{"formula": "In(101) coating on zircon-structured ZrSiO4(101)", "xc": "r2SCAN+rVV10", "interfacial spacing d [Å]": 2.45}